{"compound": "second transition state for Al–O bond cleavage in Al(OH)2(H2O)-OAl(OH)2(H2O) (Al2O3 cluster model) by NH3 in aqueous solution", "system": "3 further explicit waters, etchant at 1 mol/L, a path on which the metal first binds the new group; at this point: Al-O breaks", "method": "ωB97M-V/SMD//B3LYP-D4", "Al-O Wiberg bond order (bond to the leaving group)": 0.12, "net atomic charge of the aluminum centre from intrinsic atomic orbitals [e]": 1.51, "IAO atomic charge on the departing O atom [e]": -0.95}
{"compound": "first intermediate in the aqueous cleavage of the Al-O bond of Al(OH)2(H2O)-OSi(OH)3 (a cluster model of a silicate of Al) by HCl", "system": "3 further explicit waters, etchant at 1 mol/L, its parts already together, a path on which the metal first binds the new group; at this point: with the bond whole and a new group other than water on the metal", "method": "ωB97M-V/SMD//B3LYP-D4", "Al-O Wiberg bond order (bond to the leaving group)": 0.59, "net atomic charge of the aluminum centre from intrinsic atomic orbitals [e]": 1.41, "IAO atomic charge on the departing O atom [e]": -1.07, "Al-Cl Wiberg bond order (new bond)": 0.81}
{"compound": "second transition state for Al–O bond cleavage in Al(OH)F(H2O)-OAl(OH)2(H2O) (Al2O3 cluster model) by H3PO4 in aqueous solution", "system": "3 further explicit waters, etchant at 1 mol/L, a path on which the metal first binds the new group; at this point: Al-O breaks and H transfer", "method": "ωB97M-V/SMD//B3LYP-D4", "Al-O Wiberg bond order (bond to the leaving group)": 0.14, "net atomic charge of the aluminum centre from intrinsic atomic orbitals [e]": 1.57, "IAO atomic charge on the departing O atom [e]": -0.89}
{"compound": "second transition state for Al–O bond cleavage in Al(OH)F(H2O)-OAl(OH)2(H2O) (Al2O3 cluster model) by HCl in aqueous solution", "system": "3 further explicit waters, etchant at 1 mol/L, its parts already together, a path on which the metal first binds the new group; at this point: Al-O breaks", "method": "ωB97M-V/SMD//B3LYP-D4", "Al-O Wiberg bond order (bond to the leaving group)": 0.06, "net atomic charge of the aluminum centre from intrinsic atomic orbitals [e]": 1.40, "IAO atomic charge on the departing O atom [e]": -0.97}
{"compound": "third intermediate in the aqueous cleavage of the Al-O bond of Al(OH)2(H2O)-OSi(OH)3 (a cluster model of a silicate of Al) by H3PO4", "system": "3 further explicit waters, etchant at 1 mol/L, a path on which the metal first binds the new group; at this point: with the bond whole and a new group other than water on the metal", "method": "ωB97M-V/SMD//B3LYP-D4", "Al-O Wiberg bond order (bond to the leaving group)": 0.32, "net atomic charge of the aluminum centre from intrinsic atomic orbitals [e]": 1.49, "IAO atomic charge on the departing O atom [e]": -0.87}
{"compound": "first intermediate in the aqueous cleavage of the Al-O bond of Al(OH)2(H2O)-OAl(OH)2(H2O) (a cluster model of Al2O3) by H2O2 (keeping its O-O bond)", "system": "3 further explicit waters, etchant at 1 mol/L, a path on which the metal first binds the new group; at this point: with the bond whole and a new group other than water on the metal", "method": "ωB97M-V/SMD//B3LYP-D4", "Al-O Wiberg bond order (bond to the leaving group)": 0.44, "net atomic charge of the aluminum centre from intrinsic atomic orbitals [e]": 1.50, "IAO atomic charge on the departing O atom [e]": -0.92}
{"compound": "the third transition state in the aqueous cleavage of the Al-O bond of AlF2(H2O)-OAl(OH)2(H2O) (a cluster model of Al2O3) by H2O2 (keeping its O-O bond)", "system": "3 further explicit waters, etchant at 1 mol/L, a path on which the metal first binds the new group; at this point: Al-O breaks", "method": "ωB97M-V/SMD//B3LYP-D4", "Al-O Wiberg bond order (bond to the leaving group)": 0.11, "net atomic charge of the aluminum centre from intrinsic atomic orbitals [e]": 1.60, "IAO atomic charge on the departing O atom [e]": -0.89}